DFT results

Q: What does GGA-PBEsol give for hexagonal WSi (space group P6̄m2)?
A: The resistivity from phonons at 300 K (in the basal plane) is 18.84 μΩ cm, the resistivity from phonons at 300 K (along c) is 9.340 μΩ cm, the electron-phonon coupling constant λ is 0.208 and the electrons' mean free path at 300 K is 13.77 nm.

Q: What does GGA-PBEsol give for tetragonal AgLaSb₂ (space group P4/nmm)?
A: The volume is 26 Å³/atom.